Computed values

| Compound | Space group | Theory | Result |
|---|---|---|---|
| TiCoCuZn | F-43m, #216 | MS2 | magnetic moment per atom 0.39 μB/atom |
| Mg2HgZnTe4 | P3m1 | HSE06+BSE | median energy of optical excitations 4.043 eV |